Calculated properties

rev-vdW-DF2 gives H at a subsurface interstitial site of Pt(111) (2.1 H nm⁻², minimum-energy subsurface site no deeper than 2.15 Å) a vibrational frequency of H in the fixed host (lowest of three modes) of 519 cm⁻¹, a vibrational frequency of H in the fixed host (middle of three modes) of 532 cm⁻¹ and a vibrational frequency of H in the fixed host (highest of three modes) of 1302 cm⁻¹.